Calculated properties

When ordered Y3Sn0.5Si0.5C [Fm-3m, no. 225] is calculated with vdW-DF3-opt1, the calculated band gap is 0.00 eV.